Computed values

Q: What does ωB97X-D3(BJ) give for the gas-phase protolysis SiF(OH)3 + H2O → Si(OH)4 + HF?
A: The distance between the Si and F atoms of the reacting bond in the first reactant is 1.59 angstrom, the BO_Mayer(Si–F) of the reacting bond in reactant 1 is 1.14, the net charge on the Si atom in reactant 1 by Hirshfeld partitioning is 0.59 e, the R_H–O (reacting bond in reactant 2) is 0.96 angstrom and the Mayer bond order of the reacting H-O bond in the second reactant is 1.00.

Q: What does ωB97X-D3(BJ) give for the transition state for the gas-phase ligand-exchange reaction GaH$_2$F + SiH$_4$ → GaH$_3$ + SiH$_3$F (singlet reaction channel)?
A: The r_Si–F (forming bond) is 1.84 angstrom and the Mayer's bond order for the nascent silicon-fluorine bond is 0.58.